First-principles data

We ran PBEsol on vanadium replacing W in lead cobalt tungstate (Pb2CoWO6) [C2/m, no. 12] (1-in-4 replacement) (remark: not the ground state) and found that its mean density of states in a window of roughly ±0.4 eV centred on EF is 0.357 states/eV per atom, its spin polarization P close to the Fermi level is -84.13 %, its total magnetization of the cell is 13 μB and its maximum local spin moment is 2.678 μB.